- BeZnTe2(11-20) surface in P3m1, no. 156, thickness t = 6.2 Å: hybrid DFT (HSE06) CBM depth below vacuum 3.5 eV
- SnGe2Si2 in C2/m, (001) surface, 11.0 Å film, hydrogen-capped: DFT (r2SCAN) CBM depth below vacuum 3.7 eV
- MgCd4Te5 in R3m, (11-20) surface, 4.6 Å film: hybrid DFT (HSE06) CBM depth below vacuum 3.1 eV
- InGaSSe in P3m1, sheet, 4 layers: r²SCAN+D3(BJ) (remark: doubtful) CBM depth below vacuum 4.5 eV
- ordered Ga0.5Al0.5Sb(110) surface in Pca21, no. 29, thickness t = 10.6 Å: MVS CBM depth below vacuum 4.1 eV
- W2MoS4Te2 in Cm, sheet, 1 layer: SG4 (remark: doubtful) CBM depth below vacuum 3.1 eV
- ordered Mg0.5Cd0.5Te(110) surface in Pmc21, no. 26, thickness t = 15.8 Å: r²SCAN+D4 CBM depth below vacuum 3.6 eV
- YSeO3F(010) surface in P21/m, no. 11, thickness t = 10.5 Å: rev-vdW-DF2 CBM depth below vacuum 2.9 eV
- RbScGeBr6(11-20) surface in P312, no. 149, thickness t = 3.5 Å: DFT (PBEsol) CBM depth below vacuum 3.4 eV
- Cu2InAlS2Se2 in C2, (100) surface, 5.5 Å film: DFT (LDA) CBM depth below vacuum 3.7 eV
- SrCuSF(100) surface in P4/nmm, no. 129, thickness t = 17.5 Å: SG4 CBM depth below vacuum 2.1 eV
- AgInSe2(100) surface in Pna21, no. 33, thickness t = 3.7 Å: hybrid DFT (HSE06) CBM depth below vacuum 3.4 eV